First-principles data

DFT-PBE gives Si3C2Sn [P3m1] a formation enthalpy of 0.5 eV per atom.
DFT-PBE gives the (100) surface of LiZrSiP [P4/nmm] (7.1 Å film) a vacuum work function of 4.0 eV.
DFT-r2SCAN gives neutral Zn$_{\mathrm{Mg}}$ (site 2 of 3) in Zn$_{5}$Mg$_{3}$O$_{8}$ [Imm2, orthorhombic] (calculated in a cell of 32 atoms) an average outward displacement of the defect's nearest neighbors of 0.017 angstrom and a maximum host-atom displacement Δr$_{max}$ of 0.023 angstrom.
vdW-DF-C09 predicts that TiWN2 [Cm] (remark: doubtful) has a near-Fermi-level density of states (DOS, window half-width ≈ 0.4 eV) of 0.241 states/eV per atom.
DFT-PBE predicts that InS(010) [Pnnm, orthorhombic] (10.7 Å thick) has a vacuum work function of 4.3 eV.
DFT (LDA) predicts that Cu substituting for Zn (site 2 of 5) in CdZn5O6 [P3m1] (1 in 15) (remark: doubtful: it includes the strain energy of another functional's geometry) has an energy of substitution of 2.8 eV.
HSE06@PBE gives a sheet of MgZnCl4 [C2/m] (1 layer) a calculated energy gap of 6.1 eV.
PET-OMat-S (machine-learned potential) predicts that Nb$_{2}$LiKSe$_{4}$ [P-3m1, trigonal] has a volume per atom of 21 A^3/atom.